Simulation summary

Task: estimate the GGA-PBEsol result for O substituting for N in a sheet of AlB2N3 (16.7% O).
Answer: total spin magnetic moment of the cell 1 μ_B and maximum atom-resolved spin moment 0.087 μ_B

Task: estimate the GGA-PBEsol result for the Zr(Ag) defect in chalcopyrite silver aluminium diselenide in I-42d (1 in 10) (remark: doubtful: the moment doesn't fit the electron count, so bands are partly filled on this k-mesh).
Answer: total spin magnetic moment of the cell 2.139 μ_B and maximum atom-resolved spin moment 1.014 μ_B

Task: estimate the SCAN+rVV10 result for the Pb(In) defect in CrVO4-type indium orthophosphate (1 in 8).
Answer: total spin magnetic moment of the cell 1 μ_B and maximum atom-resolved spin moment 0.309 μ_B

Task: estimate the r2SCAN+rVV10 result for the C(O) defect in rock-salt nickelous oxide (1 in 16) (remark: not the ground state).
Answer: total spin magnetic moment of the cell 28 μ_B and maximum atom-resolved spin moment 1.695 μ_B

Task: estimate the r²SCAN result for the neutral V(O) defect (site 1 of 3) in La2MnNiO6 in P21/c (40-atom cell).
Answer: total spin magnetic moment of the cell 20 μ_B and maximum atom-resolved spin moment 3.225 μ_B

Q: What does GGA-PBEsol give for Re substituting for Sn in Sr2SnO4 in Cmce (1 in 4)?
A: The total spin magnetic moment of the cell is 3 μ_B.

Task: estimate the rSCAN result for the neutral V(Na) defect in ilmenite-type sodium manganese trichloride (30-atom cell).
Answer: total spin magnetic moment of the cell 29 μ_B and maximum atom-resolved spin moment 4.512 μ_B

Q: What does TPSS give for the neutral Li(i) defect in ordered Sc0.25In0.25Al0.5N in P3m1 (32-atom cell) (remark: doubtful)?
A: The total spin magnetic moment of the cell is 0.107 μ_B and the maximum atom-resolved spin moment is 0.017 μ_B.